Calculated properties

Formula	Symmetry	System	Functional	Remark	Result
La$_2$IrRh$_2$Hg	C2/m	-	PET-MAD-S 1.6 (machine-learned potential)	-	v$_t$ (polycrystal) 1.804 km/s; Debye temperature from elastic constants 222.1 K
CdZn4Se2Te3	Cm	(010) surface, 4.2 Å film	HSE06	-	calculated minimum direct band gap 3.121 eV
GeSiO4	Cmmm	As substituting for O (next to 2 Ge and 1 Si), 1 in 32	AM05	-	total magnetization of the cell 0.999 μ_B; largest atomic spin magnetic moment 0.385 μ_B
Ba2Nb5O9	P4/mmm	N substituting for O (site 4 of 4), 1 in 18	PBEsol+DMFT	-	largest long-lived d-shell local moment in the paramagnetic state 0.150 μ_B; maximum equal-time d-shell moment 1.563 μ_B
Ca4RhAu3	R-3m	(10-10) surface, 7.2 Å film	HSE06	-	E$_{vac}$ − E$_F$ 2.87 eV
Cd$_2$Si$_2$Sb$_3$As	C2	-	HSE06	-	bulk modulus K 56 GPa
Ag$_3$In$_5$Sn	Cm	neutral Ag$_{\mathrm{In}}$ (site 3 of 5), 27 atoms per supercell, pure elements as reference	r2SCAN+SOC	doubtful: it includes the strain energy of another functional's geometry	formation energy 0.06 eV
HfGeO4	P4/nbm	neutral Ge vacancy, 48-atom cell	SOGGA11	-	total magnetization of the cell 0.002 μ_B; largest atomic spin magnetic moment 0.000 μ_B